Calculated properties

LDA predicts that the (010) chromium disilicide surface (space group #70) (d_slab = 9.5 Å) has a maximum local spin moment of 0.941 μB.

HISS gives scheelite-type erbium orthovanadate a maximum local spin moment of 2.974 μB.

HSE06 gives manganese pyroantimonate (space group #227) (remark: not the ground state) a maximum local spin moment of 4.505 μB.

LDA predicts that Se replacing Zn (Se_Zn) in zinc molybdate (space group #13) (1 in every 4 substituted) (remark: doubtful: differences from other cells or methods may come from unequal k-meshes, smearings or other settings) has a maximum local spin moment of 0.805 μB.